With RPBE//r²SCAN+rVV10, we obtain for the etch step (*O)SiF3 + HF(g) + HF(g) → *OH + HF(g) + SiF4(g) (HF breaking the last Si-O back bond, with a second HF as the proton's relay; once the site has reacted with 1 HF) on α-quartz SiO2(0001) with 9.7 F per nm² (1.44 nm² cell) (remark: r2SCAN+rVV10 missed its lab check on barriers; a higher saddle may lie on the way; a lower adsorbed state, with the proton already passed, may exist; the saddle covers only a later part of the step) a reaction barrier measured from the adsorbed initial state of 2.05 eV.
With rev-vdW-DF2//r²SCAN+rVV10, we obtain for the reaction PH3(g) → PH2* + H* (dissociative adsorption) at the two atoms of one dimer (bare Si and bare Si) on clean Si(001)-(2×1) surface, ε_xx = ε_yy = −3.0% (slab model with a 2.22 nm² lateral cell) (remark: r2SCAN+rVV10 missed its lab check on barriers) an activation energy with respect to the adsorbed reactant of 0.75 eV, an energy of the transition state above the separated reactants of -0.38 eV and a backward reaction barrier of 1.69 eV.